| formula | symmetry | theory | remark | ratio of bulk to shear moduli (K/G) | vl [km/s] | shear-wave speed cs [km/s] | average acoustic velocity [km/s] | Debye characteristic temperature [K] | theoretical minimum κL [W/(m K)] |
|---|---|---|---|---|---|---|---|---|---|
| VSn | P6/mmm | r2SCAN | metallic, and in good metals electrons carry most of the heat | 1.30 | 5.05 | 3.11 | 3.43 | 374 | 0.84 |
| Sr₂MgGa | Fm3̄m | r2SCAN | metallic, and in good metals electrons carry most of the heat | 1.49 | 3.79 | 2.25 | 2.50 | 234 | 0.46 |
| Fe₂PdPt₄Cu | P4mm | r2SCAN | metallic, and in good metals electrons carry most of the heat | 2.75 | 4.55 | 2.25 | 2.53 | 311 | 0.86 |
| La₅MgZn₆ | Immm | r2SCAN | metallic, and in good metals electrons carry most of the heat | 2.04 | 3.47 | 1.89 | 2.10 | 214 | 0.47 |